Simulation summary

DFT-r2SCAN predicts that YFeCo in Imma has an E<sub>f</sub> of -0.07 eV per atom.
DFT-r2SCAN predicts that P3 Ru4 Sr1 in P4/mmm has a (ρλ)_max (worst transport axis) of 31.6 ×10⁻¹⁶ Ω m².
r2SCAN+U predicts that FeSO<sub>4</sub>·2H<sub>2</sub>O in Pccn has an average Bader charge of Fe of 1.59 e, an average Bader charge of H of 0.63 e, an average Bader charge of S of 4.08 e and an average Bader charge of O of -1.37 e.
DFT-r2SCAN gives Cr1 N2 Zn1 in I-42d a B/G of 2.46, a speed of sound (longitudinal) of 7.26 km s⁻¹, a shear-wave speed c<sub>s</sub> of 3.73 km s⁻¹, an average acoustic velocity of 4.18 km s⁻¹, a Debye temperature of 556 K and a minimum phonon thermal conductivity of 1.6 W m⁻¹ K⁻¹.
r2SCAN+rVV10 predicts that Ag2 F8 Hf1 Na1 in P2/m has a m<sub>h</sub>* (∥ b) of 23 m0 and a [101] hole mass of 40 m0.
r2SCAN+rVV10 gives NaTl2InCl6 in P21/c a V<sub>zz</sub>(In) of -0.40 ×10²¹ V/m², an EFG asymmetry parameter η at the In site of 0.84, an In quadrupolar coupling constant C<sub>Q</sub> (absolute value) of 7.42 MHz and a frequency of the uppermost In NQR line of 1.16 MHz.
DFT-r2SCAN predicts that Cu1 In1 Mg2 in I4/mmm has an average Bader charge of Mg of 1.51 e, an average Bader charge of Cu of -1.28 e and an average Bader charge of In of -1.73 e.
DFT-r2SCAN gives Mg8 Pd1 Zn2 in C2/m a Fermi-level DOS projected onto Pd 4d orbitals (per eV per Pd atom) of 0.066 and a Fermi-level DOS projected onto Zn 3d orbitals (per eV per Zn atom) of 0.003.